1. Na2Ti(OH)6 (R-3): r2SCAN + spin-orbit coupling valence spin splitting 0.00 meV, valence spin splitting coefficient α 0.00 eV Å, conduction spin splitting 0.00 meV, conduction spin splitting coefficient α 0.00 eV Å
2. Hf (Fm-3m): r²SCAN electrons outside the atoms per formula unit 0.03
3. Ba6Mg7H26 (Immm): HSE calculated band gap 3.99 eV
4. Sr4ZnGa3 (Pmm2): r²SCAN elastic constant (C11) 75.0 GPa, elastic constant (C12) 14.6 GPa, elastic constant (C13) 17.8 GPa, elastic constant (C22) 51.1 GPa, elastic constant (C23) 26.7 GPa, elastic constant (C33) 34.3 GPa
5. Sr2ZrPt7Ge3 (I-4m2): r²SCAN unscreened plasma energy of free electrons 2.93 eV, least unscreened plasma energy over polarisations 1.51 eV, lowest plasmon 13.62 eV, sunlight absorbed by an opaque piece 44 %, daylight through a 10 nm film 20 %, width of hyperbolic range 0.00 eV
6. NaCeMgBr6 (P-31c): r2SCAN+U electron density of states mass 37 m_e, effective density of conduction states at 300 K 5.7e+21 per cm³, distance to the next conduction band of its spin 0.00 eV, distance to the conduction bottom of the other spin 0.83 eV, hole density of states mass 25 m_e, effective density of valence states at 300 K 3.2e+21 per cm³
7. Hg3VS2F6 (C2/m): r2SCAN+U+rVV10 mean Bader charge (Hg) 0.83 e, mean Bader charge (V) 2.43 e, mean Bader charge (S) -0.37 e, mean Bader charge (F) -0.70 e
8. Zr4InC2S (P-6m2): r²SCAN absorption of a small sphere in water (400 to 700 nm) 16 μm²/μm³, absorption of a small sphere in water (700 to 1350 nm) 5.6 μm²/μm³
9. MgMnCl6 (C2): r2SCAN+U+rVV10 mean electron effective mass 2.60 m_e
10. CoNi (P4/nmm): r²SCAN reflectance (450 nm) 66 %, reflectance (550 nm) 64 %, reflectance (633 nm) 65 %, reflectance (650 nm) 66 %
11. LaCu9Zn3 (C2/m): r²SCAN interband ε2 (3 eV) 11, interband ε2 (5 eV) 6.0
12. Mn2Pd3Au4 (C2/m): r²SCAN states at the Fermi level per eV per atom of its element (Mn 3d) 0.18, states at the Fermi level per eV per atom of its element (Pd 4d) 0.23, states at the Fermi level per eV per atom of its element (Au 5d) 0.069